| Compound | Space group | Case | Theory | Remark | Result |
|---|---|---|---|---|---|
| hexagonal Pd2Ge | #189 | Ge 3d XPS peak, reference: germanium, in space group 227 | r2SCAN | - | binding energy with respect to EF 29.14 eV; shift in binding energy -0.22 eV; initial-state contribution to the binding energy shift 0.14 eV; final-state part of the XPS binding energy shift -0.35 eV |
| Fe2CoGe | F-43m | Ge 3d core level, reference: germanium, in space group 227 | r2SCAN | - | binding energy with respect to EF 28.89 eV; shift in binding energy -0.47 eV; initial-state contribution to the binding energy shift -0.14 eV; final-state part of the XPS binding energy shift -0.32 eV |
| tetragonal BaNi2P4 | - | Ba 3d XPS peak, reference: barium, in space group 229 | r2SCAN | - | binding energy with respect to EF 779.69 eV; shift in binding energy -0.81 eV; initial-state contribution to the binding energy shift -1.58 eV; final-state part of the XPS binding energy shift 0.77 eV |
| Hf2Pd | Fd-3m | Hf 4f core level, reference: hafnium, in space group 194 | r2SCAN | - | binding energy with respect to EF 14.55 eV; shift in binding energy 0.35 eV; initial-state contribution to the binding energy shift 0.41 eV; final-state part of the XPS binding energy shift -0.06 eV |
| LuAu3Al7 | #167 | Lu 4d5/2 XPS peak | HSE06 | - | binding energy with respect to EF 190.82 eV |
| Sr2Sc2Si2O | I4/mmm | Sc 2p3/2 core level | HSE06 | The crystal has few states at the Fermi level, so the lifted electron may raise that level in the supercell, and the energy with it. In r2SCAN such crystals' lines lay up to 0.8 eV above those with the electron taken out | binding energy with respect to EF 398.46 eV |
| α-ThSi2-type lanthanum disilicide | - | La 3d5/2 XPS peak | HSE06 | - | binding energy with respect to EF 826.72 eV |
| Mo3Ir | Pm-3n | Ir 4f core level, reference: iridium, in space group 225 | r2SCAN | - | binding energy with respect to EF 60.49 eV; shift in binding energy -0.31 eV; initial-state contribution to the binding energy shift -0.29 eV; final-state part of the XPS binding energy shift -0.02 eV |
| Ti2GeSi3 | #20 | Si 2p3/2 XPS peak | HSE06 | - | binding energy with respect to EF 99.01 eV |
| YCuSb2 | #129 | Cu 2p XPS peak, reference: copper, in space group 225 | r2SCAN | - | binding energy with respect to EF 933.18 eV; shift in binding energy 0.48 eV; initial-state contribution to the binding energy shift 0.12 eV; final-state part of the XPS binding energy shift 0.36 eV |
| MnP-type iridium monosilicide | - | Ir 4f XPS peak, reference: iridium, in space group 225 | r2SCAN | - | binding energy with respect to EF 60.26 eV; shift in binding energy -0.54 eV; initial-state contribution to the binding energy shift -0.89 eV; final-state part of the XPS binding energy shift 0.34 eV |
| MnGaGe | P4/nmm | Mn 2p core level, reference: ferromagnetic MnP, in space group 62 | r2SCAN | - | binding energy with respect to EF 638.55 eV; shift in binding energy -0.15 eV; initial-state contribution to the binding energy shift -0.49 eV; final-state part of the XPS binding energy shift 0.33 eV |
| eta-carbide-type Ti4Ni2O | - | Ni 2p XPS peak, reference: NiAl, in space group 221 | r2SCAN | - | binding energy with respect to EF 852.77 eV; shift in binding energy -0.03 eV; initial-state contribution to the binding energy shift 0.24 eV; final-state part of the XPS binding energy shift -0.27 eV |
| Ti2Sn3 | #64 | Sn 3d XPS peak, reference: white tin, in space group 141 | r2SCAN | - | binding energy with respect to EF 484.82 eV; shift in binding energy -0.08 eV; initial-state contribution to the binding energy shift -0.21 eV; final-state part of the XPS binding energy shift 0.13 eV |
| Ti3Pt | #223 | Pt 4f XPS peak, reference: platinum, in space group 225 | r2SCAN | - | binding energy with respect to EF 72.31 eV; shift in binding energy 1.24 eV; initial-state contribution to the binding energy shift 0.70 eV; final-state part of the XPS binding energy shift 0.54 eV |
| D03 Fe3Co | Fm-3m | Fe 2p core level, reference: LaFePO, in space group 129 | r2SCAN | - | binding energy with respect to EF 707.13 eV; shift in binding energy 0.33 eV; initial-state contribution to the binding energy shift 0.02 eV; final-state part of the XPS binding energy shift 0.31 eV |
| BaCaAl | #107 | Ba 3d XPS peak, reference: barium, in space group 229 | r2SCAN | - | binding energy with respect to EF 780.07 eV; shift in binding energy -0.43 eV; initial-state contribution to the binding energy shift -0.49 eV; final-state part of the XPS binding energy shift 0.06 eV |
| Ba5Ag5Zn2 | #12 | Ba 3d XPS peak, reference: barium, in space group 229 | r2SCAN | - | binding energy with respect to EF 780.21 eV; shift in binding energy -0.29 eV; initial-state contribution to the binding energy shift -0.46 eV; final-state part of the XPS binding energy shift 0.17 eV |
| C54 TiSi2 | Fddd | Si 2p core level, reference: silicon, in space group 227 | r2SCAN | - | binding energy with respect to EF 98.79 eV; shift in binding energy 0.00 eV; initial-state contribution to the binding energy shift 0.36 eV; final-state part of the XPS binding energy shift -0.36 eV |
| FeSi-type PtAl | - | Al 2p3/2 XPS peak | HSE06 | The crystal has few states at the Fermi level, so the lifted electron may raise that level in the supercell, and the energy with it. In r2SCAN such crystals' lines lay up to 0.8 eV above those with the electron taken out | binding energy with respect to EF 72.98 eV |
| Ti3B4 | #71 | B 1s XPS peak, reference: ZrB2, in space group 191 | r2SCAN | - | binding energy with respect to EF 186.73 eV; shift in binding energy -1.17 eV; initial-state contribution to the binding energy shift -1.05 eV; final-state part of the XPS binding energy shift -0.12 eV |
| D022 TaPd3 | I4/mmm | Ta 4f core level, reference: tantalum, in space group 229 | r2SCAN | - | binding energy with respect to EF 23.70 eV; shift in binding energy 2.10 eV; initial-state contribution to the binding energy shift 2.21 eV; final-state part of the XPS binding energy shift -0.11 eV |
| α-Ti2Se | - | Ti 2p XPS peak, reference: titanium, in space group 194 | r2SCAN | - | binding energy with respect to EF 453.76 eV; shift in binding energy -0.04 eV; initial-state contribution to the binding energy shift 0.05 eV; final-state part of the XPS binding energy shift -0.09 eV |
| G-phase Ti6Ni7Al16 | - | Ni 2p XPS peak, reference: NiAl, in space group 221 | r2SCAN | - | binding energy with respect to EF 853.26 eV; shift in binding energy 0.46 eV; initial-state contribution to the binding energy shift 0.41 eV; final-state part of the XPS binding energy shift 0.05 eV |